Calculated properties

* In2AgAu (Pmma): DFT (PBEsol) DOS within ~0.4 eV of E_F 0.382 states/eV per atom
* AlLiPBr (P63mc): DFT (PBEsol) DOS within ~0.4 eV of E_F 0.351 states/eV per atom
* GaAgO2 (P3m1): r2SCAN meta-GGA DOS within ~0.4 eV of E_F 0.123 states/eV per atom
* NiPdPtFe (Pmmm): r2SCAN+rVV10 DOS within ~0.4 eV of E_F 0.629 states/eV per atom, spin polarisation near the Fermi level -58.36 %, highest spin moment of any atom 3.496 μB